Computed values

gaseous C2H4, name: ethylene by binary-encounter-Bethe (BEB) theory on Hartree-Fock orbitals with an ωB97M-V threshold → peak total electron-impact ionization cross section 5.14 Å²